Calculated properties

DFT-HSE06 gives Au₂Cu₂SnIn (I4mm) a calculated E_gap of 0.00 eV.
DFT-r2SCAN predicts that Ti₂CrN (R3̄m) (cell parameters taken from Zr₂CrN) has a calculated E_gap of 0.00 eV.
PBEsol+D3 gives InBPSb (R3m) (-1.5% uniaxial strain along [0001], other dimensions held) a calculated E_gap of 0.54 eV.
DD-RSH-CAM gives CsNaHgS₂ (I4̄m2) a calculated E_gap of 2.42 eV.